Computed values

ScZnTlC₂ (P4̄m2, #115), fixed ScZnInC₂ cell
functional: PBE
remark: doubtful
electronic density of states near the Fermi level (within about 0.2 eV): 0.146 states/eV per atom

NbWS3Te (P3m1)
functional: LDA
electronic density of states near the Fermi level (within about 0.2 eV): 0.463 states/eV per atom

MnTe (Fm3̄m, #225)
functional: rVV10
remark: not the ground state
electronic density of states near the Fermi level (within about 0.2 eV): 0.788 states/eV per atom
average Fermi velocity: 4.600 10⁵ m/s
DOS spin polarization near E_F: -31.70 %
highest spin moment of any atom: 4.028 μB
measured: MnTe (NiAs type, P63/mmc): ordered moment 5 μB (for Mn)

CeLaOs₄ (F4̄3m, #216)
functional: LDA (VWN)
remark: doubtful
electronic density of states near the Fermi level (within about 0.2 eV): 0.807 states/eV per atom

ScGe₂GaTe₅ (P3m1, #156), biaxially strained by +2% in the (0001) plane, cell otherwise fixed
functional: r2SCAN
electronic density of states near the Fermi level (within about 0.2 eV): 0.415 states/eV per atom

GeSc₂Se₂Te₂ (R3m, #160), under an applied pressure of 2 GPa
functional: LDA
electronic density of states near the Fermi level (within about 0.2 eV): 0.823 states/eV per atom

RuO2 (P42/mnm), +2% biaxial strain in the (001) plane
functional: PBEsol
electronic density of states near the Fermi level (within about 0.2 eV): 0.664 states/eV per atom
total energy per atom referenced to zero strain: 9.967 meV/atom
direction-averaged in-plane stress σ_ip (positive for tension): 7.572 GPa

TaMoSe₄ (P2/m, #10), under an applied pressure of 1.5 GPa
functional: LDA (VWN)
electronic density of states near the Fermi level (within about 0.2 eV): 0.533 states/eV per atom

famatinite (Cu₃SbS₄), (001)-plane biaxial strain: +1.5%
functional: r2SCAN
remark: doubtful
electronic density of states near the Fermi level (within about 0.2 eV): 0.152 states/eV per atom

SrHfP₂ (R3̄m, #166), under an applied pressure of 1.5 GPa
functional: LAK
electronic density of states near the Fermi level (within about 0.2 eV): 0.083 states/eV per atom

Hf₃Ti₃N₄ (R32, #155), under an applied pressure of 8 GPa
functional: r2SCAN
electronic density of states near the Fermi level (within about 0.2 eV): 0.379 states/eV per atom

L12 Pd₃Au, (110)-plane biaxial strain: -1%
functional: r2SCAN
electronic density of states near the Fermi level (within about 0.2 eV): 1.163 states/eV per atom
total energy per atom referenced to zero strain: 2.401 meV/atom
direction-averaged in-plane stress σ_ip (positive for tension): -2.439 GPa

RbHgH3 (Pm-3m)
functional: r2SCAN
electronic density of states near the Fermi level (within about 0.2 eV): 0.125 states/eV per atom

MgSnAs2 (R3m), +3% uniaxial strain along [0001]
functional: PBEsol
remark: doubtful
electronic density of states near the Fermi level (within about 0.2 eV): 0.082 states/eV per atom

cubic SrRuO3 (Pm-3m)
functional: r2SCAN
remark: doubtful
electronic density of states near the Fermi level (within about 0.2 eV): 0.236 states/eV per atom
highest spin moment of any atom: 1.515 μB
measured: SrRuO3 (perovskite, Pnma): ordered moment 1.4 μB (for Ru, neutron diffraction)

HgPbAsBi (R3m, #160)
functional: rSCAN
electronic density of states near the Fermi level (within about 0.2 eV): 0.459 states/eV per atom
average Fermi velocity: 4.399 10⁵ m/s

Au2AgSb (Amm2)
functional: PBE
remark: doubtful
electronic density of states near the Fermi level (within about 0.2 eV): 0.318 states/eV per atom

CuHg3S4 (Pmm2)
functional: PBEsol
electronic density of states near the Fermi level (within about 0.2 eV): 0.397 states/eV per atom

Zr3O (P6322)
functional: r2SCAN
electronic density of states near the Fermi level (within about 0.2 eV): 0.630 states/eV per atom

LaNbSe₄ (P4̄m2, #115), fixed YNbSe₄ cell
functional: PBEsol
remark: doubtful
electronic density of states near the Fermi level (within about 0.2 eV): 0.323 states/eV per atom

CuGeO2 (P4/nmm), at 2.5 GPa
functional: PBEsol+U
electronic density of states near the Fermi level (within about 0.2 eV): 0.255 states/eV per atom

ZrSe₂ (Fm3̄m, #225)
functional: PBEsol
remark: doubtful
electronic density of states near the Fermi level (within about 0.2 eV): 0.522 states/eV per atom

TiCoNi₂Si₄ (Pm, #6)
functional: PBEsol
electronic density of states near the Fermi level (within about 0.2 eV): 0.567 states/eV per atom

MnFePd₃Ni₃ (Amm2, #38), (001)-plane biaxial strain: +1.5%
functional: PBEsol
electronic density of states near the Fermi level (within about 0.2 eV): 0.687 states/eV per atom
DOS spin polarization near E_F: -46.31 %
highest spin moment of any atom: 3.537 μB
total energy per atom referenced to zero strain: 3.833 meV/atom
direction-averaged in-plane stress σ_ip (positive for tension): 3.450 GPa